DFT results

At the MACE-MPA-0 (machine-learned potential) level, the Sb_Te defect (site 1 of 2) in SnTe2 (space group P63mc) (on 1 of 16 sublattice sites) (remark: doubtful: it includes the strain energy of another functional's geometry) shows a substitution energy of -0.05 eV.